DFT results

ilmenite-type LiNbO3 [R-3], uniaxial [1-100] strain of +2.25%, laterally clamped; RS-DDH; calculated energy gap 6.10 eV; vs observed: unstrained LiNbO3 (trigonal, R3c): band gap 4.2 eV (single crystal)
TaW2B4 [Immm]; rSCAN; calculated energy gap 0.00 eV